First-principles data

* (1 0 0)-oriented BiCoLa3 surface (No. 140), thickness t = 3.7 Å: r²SCAN surface energy 0.86 J/m²
* (1 1 0)-oriented AuPdMg3 surface (No. 63), thickness t = 9.0 Å: TM (remark: doubtful: it includes the strain energy of another functional's geometry) surface energy 1.33 J/m²
* KIrS2 (P-3m1), (11-20) surface, 14.7 Å film: PBEsol surface energy 0.94 J/m²
* (11-20)-oriented Pd3Co5 surface (No. 156), thickness t = 5.2 Å: MEAM (force field) surface energy 2.00 J/m²
* (0 1 0)-oriented BiCaO3 surface (No. 14), thickness t = 12.0 Å: LDA (remark: doubtful: it includes the strain energy of another functional's geometry) surface energy 0.77 J/m²
* (1 1 0)-oriented Mo3Nb surface (No. 225), thickness t = 8.9 Å: SevenNet-0 (machine-learned potential) surface energy 2.34 J/m²
* Ag4In5 (C2/m), (100) surface, 15.0 Å film: PBEsol surface energy 0.71 J/m²
* (1 0 0)-oriented Au2Ba surface (No. 141), thickness t = 8.9 Å: r2SCAN+SOC (remark: doubtful: it includes the strain energy of another functional's geometry) surface energy 0.75 J/m²